Computed values

formula  symmetry  case  theory  remark  result
V2TaMoS8  P-6m2  Sb substituting for S (site 4 of 4), 1 in 24  rVV10  -  mean density of states in a window of roughly ±0.4 eV centred on EF 0.435 states/eV per atom; spin polarization around the Fermi energy -20.84 %; M_tot per cell 4.278 μ_B; maximum site-projected spin moment 0.790 μ_B
Ca2Pd6Si  R-3m, no. 166  (0001) surface plane, 5.0 Å thin film  PBEsol  -  E_surf 1.28 J m⁻²
BaCaGa2Si2  P63/mmc  neutral Ba vacancy, 36-atom cell, from the pure elements  HSE06  doubtful: it includes the strain energy of another functional's geometry  E_f 2.42 eV
Ga3Al5P5As3  Cm  Si substituting for Al (site 2 of 5), 10% Si  PBEsol  -  calculated largest spacing between adjacent energy levels near the Fermi level 1.022 eV; calculated HOMO-LUMO gap 0.000 eV